Simulation summary

## Pd3In2Sn3 (R-3m)
r2SCAN meta-GGA results
atomic volume: 20.6 Å3/atom